DFT results

With PBEsol, we obtain for the band of the bend of OH bonded to Hf and Zr (mixed with the Hf-O stretch of OH bonded to Hf and Zr; the lower in wavenumber of 2 such; one mode per cell) at the reacting site after the step Hf-O-H* + ZrCl4 → Hf-O-ZrCl3* + HCl (earlier: HfCl4 binds at O-H and loses Cl as HCl, then H2O replaces the grafted group's Cl with OH, releasing HCl (three times)) on (101) surface of α-cristobalite SiO2 with 4.9 Q³ silanols/nm² (cell area 1.6 nm²) (remark: not checked against measurements; the product may have lower forms) an infrared intensity (per cell, field normal to the surface) of 86 km/mol.